DFT results

Q: What does DFT-r2SCAN give for the (11-21) facet of YPdSn (P-62m) (2 Pd termination above 2 Y and, on the other side, PdSn termination above Y)?
A: The average surface energy is 1.09 J/m^2 and the tensile surface stress averaged over both faces and all in-plane directions is 1.4 N/m.